Computed values

crystal & theory & remark & ZPE-uncorrected reaction energy (electronic energies only) [eV] & reaction Gibbs energy at 200 °C with all gaseous species at partial pressures of 1 bar [eV] & reaction Gibbs energy at 300 °C with all gaseous species at partial pressures of 1 bar [eV] & reaction Gibbs energy at 400 °C with all gaseous species at partial pressures of 1 bar [eV] \\
\hline
reaction MoOCl4(g) + 4 SiH2I2(g) → MoSi2(s) + SiCl4(g) + SiI2(g) + H2O(g) + 6 HI(g) & rev-vdW-DF2 & this method missed its lab check, putting depositions too far uphill & 1.08 & -1.29 & -1.76 & -2.22 \\